First-principles data

DD-RSH-CAM gives MgY2HfO6 (R-3) a calculated Eg^dir of 7.281 eV.
DSH gives TlAlS2 (I-4m2) a calculated Eg^dir of 3.252 eV.
GW (G₀W₀@HSE06) gives Bi3SbSe2Te4 (R3m) a calculated Eg^dir of 0.907 eV.
LDA gives Al2PSb (P3m1) (at 1 GPa) a calculated Eg^dir of 0.229 eV.